First-principles data

- hydrogen [Pa-3]: r2SCAN+rVV10 (remark: At 298 K the displacement of H is too large for harmonic theory to hold) mean on site force constant (H) 194 N/m
- yttrium dititanate [C2/m]: r2SCAN mean on site force constant (Y) 241 N/m, mean on site force constant (Ti) 511 N/m, mean on site force constant (O) 209 N/m
- SrGa4O7 [Pmn21]: r2SCAN mean on site force constant (Sr) 66 N/m, mean on site force constant (Ga) 390 N/m, mean on site force constant (O) 251 N/m
- IOF3 [P212121]: r2SCAN+rVV10 mean on site force constant (I) 608 N/m, mean on site force constant (O) 235 N/m, mean on site force constant (F) 128 N/m